Hf2Mn3Fe (R-3m, no. 166) (+2% uniaxial strain along [0001]) was studied in GGA-PBEsol, where its electronic DOS in a window of about ±0.2 eV centered on the Fermi energy equals 0.954 states/eV per atom, its DOS spin polarization near E_F equals 0.09 %, its highest spin magnetic moment among all atomic sites equals 1.511 μ_B, its E_strain equals 3.975 meV per atom and its σ_uniaxial (tensile > 0) equals 4.613 GPa.

CaAu2InS4 (I-42m, no. 121) was studied in PBEsol+SOC, where its electronic DOS in a window of about ±0.2 eV centered on the Fermi energy equals 0.156 states/eV per atom.

Within HSE06+D3(BJ), TlGaSSe (R3m, no. 160) is found to have a computed minimum vertical band gap of 0.769 eV and a hole eff. mass (directional harmonic avg.) of 0.222 mₑ.

Within r²SCAN, Sn7Ge6Si3 (Pm) is found to have a unit-cell edge length a of 5.954 Å, a lattice parameter b of 4.236 Å, a length of lattice vector c of 17.28 Å, a calculated density of 5.148 g/cm3, an average nearest-neighbor distance ⟨d_NN⟩ of 2.548 Å and a lattice angle β of the conventional cell of 90.04 °.

Within BEEF-vdW, Ta2Nb2AsN3 (Pmm2) (-0.8% biaxial strain in the (001) plane) is found to have a mean atomic volume of 12.5 Å3/atom.

HfZr2TiN2 (Pm, no. 6) was studied in PBEsol+DMFT, where its largest local d moment surviving at long times in the paramagnet equals 0.088 μ_B, its largest instantaneous d-electron local moment equals 1.490 μ_B and its quasiparticle mass renormalization equals 1.050.

hexagonal Sb2Te (P-3m1) (+3% biaxial strain in the (0001) plane) was studied in BEEF-vdW, where its electronic DOS in a window of about ±0.2 eV centered on the Fermi energy equals 0.048 states/eV per atom, its E_strain equals 11.08 meV per atom and its mean in-plane normal stress in the tension-positive convention equals 1.744 GPa.

Na2AuBr (Fm-3m, no. 225) was studied in r²SCAN, where its lowest zone-centre optic mode frequency (negative when imaginary) equals 63.71 cm^-1.

Within MACE-MPA-0 (machine-learned potential), YAuO2 (R-3m, no. 166) is found to have a formation energy from the elements of -2.36 eV/atom.

Within DFT-LDA, HfMoB4 (Immm, no. 71) is found to have an electronic DOS in a window of about ±0.2 eV centered on the Fermi energy of 0.270 states/eV per atom.

MgZnTe2 (P-4m2, no. 115) was studied in HSE, where its lowest zone-centre optic mode frequency (negative when imaginary) equals 45.07 cm^-1.

InGaPSb (Pmm2, no. 25) (+3% uniaxial strain along [100]) was studied in AM05, where its computed VBM–CBM gap equals 0.00 eV.

Within PET-OMAD-S (machine-learned potential), ScRhIn5 (P4/mmm, no. 123) is found to have a formation energy from the elements of -0.40 eV/atom.

Within EAM (force field), Ti5Ag (Cmmm, no. 65) (remark: without LO-TO splitting) is found to have an ω_max(Γ) of 270 cm^-1.

Sr4BrCl3I4 (P1, no. 1) was studied in DFT-LDA, where its electron effective mass equals 0.32 mₑ.

Within r²SCAN, TiRu2In (Fm-3m) is found to have an electronic DOS in a window of about ±0.2 eV centered on the Fermi energy of 0.937 states/eV per atom, a Fermi velocity averaged over the Fermi surface of 2.902 10⁵ m/s, a directionally averaged bare plasma frequency of 4.077 eV and a ρ_0λ averaged over transport directions of 10.36 10⁻¹⁶ Ω m².